Calculated properties

When a neutral vacant Cu site (Va_{Cu}) in Al2CuRh3 [P4/mmm] (24-site supercell, all Δμ = 0 relative to the elemental phases) is calculated with DFT-LDA (remark: doubtful: it includes the strain energy of another functional's geometry), the defect formation enthalpy ΔHf is 1.83 eV.
We ran optB86b-vdW on B8FeW15 [Imm2] and found that its density of states within about 0.4 eV of the Fermi energy is 0.548 states/eV per atom, its near-EF spin polarization is -7.73 % and its maximum atom-resolved spin moment is 1.380 μB.
When PtS2Se2V [C2/m] is calculated with r2SCAN+D3(BJ), the unit cell dimension a is 12.39 Å, the lattice constant b is 3.499 Å, the unit-cell parameter c is 12.26 Å, the mass per unit volume is 6.701 g/cc, the avg. NN distance rNN is 2.392 Å and the angle β between the conventional lattice vectors a and c is 119.1 °.
When Hf replacing Pb (Hf_{Pb}) in β-OPb [Pbcm] (sublattice concentration 1/16) is calculated with r2SCAN+rVV10+SOC (remark: doubtful: it includes the strain energy of another functional's geometry), the substitution energy is -2.84 eV.
When a neutral vacant Pd site (Va_{Pd}) (site 2 of 4) in Hf2MgPd9 [P4/mmm] (24-atom host supercell) is calculated with r2SCAN meta-GGA, the density of states within about 0.4 eV of the Fermi energy is 0.428 states/eV per atom.
We ran DFT-LDA on IrRh2Sc3Sn3 [P-62m] (remark: doubtful: it includes the strain energy of another functional's geometry) and found that its heat of formation is -0.84 eV per atom.
We ran MS0 on O replacing N (O_{N}) (site 2 of 4) in Al2Ga5N7 [Imm2] (x_O = 14.3%) and found that its calculated largest gap near EF is 1.462 eV and its calculated energy gap between occupied and unoccupied states is 0.000 eV.
When AgBC4P2N2 [Cmm2] is calculated with GGA-PBEsol (remark: doubtful), the electron band mass is 3.04 m_e.
When the (11-20) surface of BaPtTeO6 [P312] (5.3 Å film) is calculated with HSE06 hybrid DFT (remark: doubtful: the cells may differ in a second way, such as a distortion that only some of them made, so their differences needn't come from the stated change), the specific surface energy is 1.22 J/m².
When Pb replacing In (Pb_{In}) (14-fold site) in In3Sc2Sr [P4/mmm] (sublattice concentration 1/12) is calculated with HSEsol, the density of states within about 0.4 eV of the Fermi energy is 0.507 states/eV per atom.
We ran r2SCAN+SOC on the (110) facet of AuFePt2 [P4/mmm] (film thickness 3.9 Å) and found that its WF is 5.27 eV.
We ran PET-MAD-S 1.6 (machine-learned potential) on Ta4Ti3C7 [R3m] and found that its second-order elastic constant C44 is 203.1 GPa and its Poisson's ratio from the Hill-averaged bulk and shear moduli is 0.229.
We ran HISS+SOC on Ga4P3Sb [Cm] and found that its calculated lowest direct bandgap is 1.310 eV.
When As substituting for Ge in WGe2 [I4/mmm] (1 in 18) is calculated with r2SCAN-L (remark: doubtful: it includes the strain energy of another functional's geometry), the substitution energy is 0.27 eV.
When CaNb2Ru3 [P4/mmm] is calculated with r2SCAN meta-GGA, the second-order elastic constant C33 is 211.4 GPa, the second-order elastic constant C44 is 58.30 GPa, the Poisson's ratio from the Hill-averaged bulk and shear moduli is 0.273, the longitudinal wave speed cL in a polycrystal is 5.321 km s⁻¹, the shear sound speed (polycrystalline) is 2.975 km s⁻¹ and the ΘD (elastic) is 381.7 K.
We ran r2SCAN meta-GGA on Ag substituting for Nb in Nb3Te4 [P63/m] (1 in 12) and found that its substitution energy is 1.67 eV.
When NiCu2 [P-3m1] is calculated with PET-OMat-S (machine-learned potential), the heat of formation is 0.00 eV per atom.
We ran vdW-DF2 on ClGeI3Rb2 [Immm] and found that its electron band mass is 0.19 m_e.
We ran r2SCAN meta-GGA on Fe3Ni2Pt [P4/mmm] and found that its average volume per atom is 12.2 A^3/atom.
When Ti replacing Ca (Ti_{Ca}) in Ca2Cu4MgSi3 [C222] (sublattice concentration 1/6) is calculated with GGA-PBEsol, the density of states within about 0.4 eV of the Fermi energy is 0.447 states/eV per atom.
When a sheet of Sb2SeTe2 is calculated with GGA-PBEsol, the calculated largest gap near EF is 0.546 eV and the calculated energy gap between occupied and unoccupied states is 0.546 eV.
When the (010) facet of MoNbW3 [Fmm2] (film thickness 4.5 Å) is calculated with r2SCAN+SOC, the density of states within about 0.2 eV of the Fermi energy is 0.948 states/eV per atom.
We ran r2SCAN meta-GGA on the (001) facet of O6Rh2W [P42/mnm] (film thickness 9.0 Å) and found that its specific surface energy is 1.62 J/m².
We ran GGA-PBEsol on Nb11W [Immm] and found that its ΘD (elastic) is 240.5 K.
When the (100) surface of YPd3Au4 [Immm] (4.0 Å film) is calculated with r2SCAN+SOC, the WF is 4.48 eV.
We ran GGA-PBEsol on AsHf2P [P63/mmc] and found that its unit cell dimension a is 3.677 Å, its unit-cell parameter c is 12.48 Å, its mass per unit volume is 10.52 g/cc, its avg. NN distance rNN is 2.588 Å and its separation of the closest pair of atoms is 2.539 Å.
We ran r2SCAN meta-GGA on GeLaZn3 [Fmm2] and found that its average volume per atom is 19.3 A^3/atom.
We ran GGA-PBEsol on Al5AsSeTe3 [Imm2] and found that its heat of formation is -0.27 eV per atom.
When Pt replacing Cu (Pt_{Cu}) in Ca3Cu2 [P4/mbm] (sublattice concentration 1/12) is calculated with r2SCAN+SOC, the density of states within about 0.4 eV of the Fermi energy is 0.628 states/eV per atom.
When HfTiZn2 [P4/mmm] is calculated with MS1, the calculated energy gap between occupied and unoccupied states is 0.000 eV.
When Hf substituting for Ta in TiTaCo2Al4 [P4mm] (1 in 4) is calculated with vdW-DF3-opt1, the density of states within about 0.4 eV of the Fermi energy is 0.737 states/eV per atom.
We ran r2SCAN meta-GGA on the (110) facet of Mo5NbTa4 [P4/mmm] (film thickness 9.0 Å) and found that its specific surface energy is 2.84 J/m².